First-principles data

We ran r2SCAN on Gd2Os3Al (space group No. 194) and found that its formation energy is -0.37 eV/atom. We ran r2SCAN+rVV10 on the (213) surface of Cu2GeSe4 (space group I-42m) and found that its E_surf is 0.57 J m-2. We ran Boltzmann equation in PBEsol on CuIn2PSe2 (space group I-4m2) (temperature: 300) (remark: without scattering by electrons) and found that its directionally averaged lattice thermal conductivity κ_l at 300 K from the phonon BTE with PBEsol force constants is 10.73 W/mK, its smallest eigenvalue of κ_lat (PBEsol, phonon BTE, T = 300 K) is 9.10 W/mK and its max/min anisotropy ratio of κ_lat at 300 K from Boltzmann transport calculations using the PBEsol functional is 1.27. We ran r2SCAN on HfTi3N4 (space group No. 65) and found that its electrical resistivity at 300 K is 23.0 uOhm cm.